| Compound | Symmetry | System | Method | Electronic density of states near the Fermi level (within about 0.2 eV) [states/eV per atom] |
|---|---|---|---|---|
| Au₈AgIn₂ | Immm | (0 0 1) facet, 11.8 Å thick layer | HSE06 hybrid DFT | 0.275 |
| Y₂RhSn | P2₁/m | (0 1 0) facet, 5.8 Å thick layer | r2SCAN meta-GGA | 0.599 |